Task: estimate the transition-state theory on r2SCAN+rVV10 result for the reaction N-H* + MoCl5 → N-MoCl4* + HCl on Si3N4 (amorphous, 4.3 F and 4.3 NH per nm² of surface) (1.16 nm² cell, gas at 10 Pa) (remark: not checked against measurements; its edge-sharing tetrahedra may be unusually reactive; one patch of a glass that a learned potential made; the slab has a lower form).
Answer: Arrhenius activation energy for desorption of the gaseous product at 250 °C 0.34 eV, log10 of the product desorption prefactor in s⁻¹ (250 °C) 14.8 and 250 °C desorption rate constant of the gaseous product, as log10(k/s⁻¹) 11.5

Task: estimate the transition-state theory on r2SCAN+rVV10 result for the reaction O-H* + Hf(NMe2)4 → O-Hf(NMe2)3* + HNMe2 (Hf(NMe2)4 = tetrakis(dimethylamido)hafnium) at a full inhibitor layer of dichlorodimethylsilane (bound by SiMe2Cl2 + H* → SiC2H6Cl* + HCl; 2.8 per nm²), less one molecule per cell, on amorphous SiO2 with 4.1 OH per nm² (1.45 nm² cell, gas at 10 Pa) (remark: not checked against measurements; one patch of a glass that a learned potential made; the slab has a lower form; with estimated vibrations).
Answer: Arrhenius activation energy for desorption of the gaseous product at 250 °C 0.53 eV, log10 of the product desorption prefactor in s⁻¹ (250 °C) 16.8 and 250 °C desorption rate constant of the gaseous product, as log10(k/s⁻¹) 11.7

Task: estimate the transition-state theory on optB88-vdW//r2SCAN+rVV10 result for the reaction [C2H5O]* + HfCl4 → Cl* + [C2H5O]HfCl3 at a full inhibitor layer of ethanol (bound by EtOH + OH* → C2H5O* + H2O; 4.7 per nm²) on amorphous Ta2O5 with 4.7 OH per nm² (1.27 nm² cell, gas at 10 Pa) (remark: not checked against measurements; in the adsorbed product the ligand only bridges to the surface; one patch of a glass that a learned potential made; the slab has a lower form; with estimated vibrations).
Answer: Arrhenius activation energy for desorption of the gaseous product at 250 °C 1.33 eV and 250 °C desorption rate constant of the gaseous product, as log10(k/s⁻¹) 6.5

Q: What does transition-state theory on HSE06-D3(BJ)//r2SCAN+rVV10 give for the reaction [C5H7O2]* + Mo(C6H6)2 → [C5H7O2]Mo(C6H6)* + C6H6 at a full inhibitor layer of acetylacetone (enol) (bound by Hacac + OH* → C5H7O2* + H2O; 3.6 per nm²), less one molecule per cell, on amorphous Al2O3 with 7.2 OH per nm² (1.11 nm² cell, gas at 10 Pa) (remark: not checked against measurements; one patch of a glass that a learned potential made; the slab has a lower form; with estimated vibrations)?
A: The Arrhenius activation energy for desorption of the gaseous product at 250 °C is 0.36 eV and the 250 °C desorption rate constant of the gaseous product, as log10(k/s⁻¹) is 12.0.

Task: estimate the transition-state theory on optB88-vdW//r2SCAN+rVV10 result for the reaction [C6H5N]H* + MoCl5 → [C6H5N]MoCl4* + HCl at a full inhibitor layer of aniline (bound by aniline → C6H6N* + H*; 1.7 per nm²), less one molecule per cell, on unpassivated a-HfO2 slab without adsorbates (1.19 nm² cell, gas at 10 Pa) (remark: not checked against measurements; an upper limit; one patch of a glass that a learned potential made; other bonds change too; the reference layer relaxed to a lower form; with estimated vibrations).
Answer: Arrhenius activation energy for desorption of the gaseous product at 400 °C 0.88 eV and 400 °C desorption rate constant of the gaseous product, as log10(k/s⁻¹) 7.9